| crystal | space group | system | theory | remark | ΔE_sub [eV] |
|---|---|---|---|---|---|
| Ge₇Sn₅ | No. 115 | Ga_Ge (site 4 of 4), substitution level 1/14 | DFT (r2SCAN) | - | 0.0 |
| Nb₃S₄ | No. 164 | Sb_Nb (site 1 of 2), substitution level 1/12 | DFT-LDA | doubtful: it includes the strain energy of another functional's geometry | 4.5 |
| S₃SeTaW | - | Cl_S (site 1 of 3) in a sheet, substitution level 1/18 | vdW-DF3-opt1 | doubtful: it includes the strain energy of another functional's geometry | -0.3 |
| Fe₃Pt | No. 166 | Ag_Pt, substitution level 1/8 | r²SCAN+rVV10 | - | 1.8 |
| AsGa₄Sb₃ | No. 115 | Pb_Ga (next to 2 As and 2 Sb), substitution level 1/16 | MACE-MPA-0 (machine-learned potential) | - | 0.9 |
| PdZn₈ | No. 139 | Li_Zn (next to 2 Pd and 10 Zn), substitution level 1/24 | hybrid DFT (HSE06) | doubtful: it includes the strain energy of another functional's geometry | -0.7 |
| Br₂Cs₂I₄Ta | No. 12 | Rb_Cs, substitution level 1/8 | DFT (r2SCAN) | - | 0.2 |
| Cd₅Hg₃S₄Se₄ | No. 160 | As_Se (site 2 of 4), substitution level 1/12 | r²SCAN+SOC | doubtful: it includes the strain energy of another functional's geometry | 1.4 |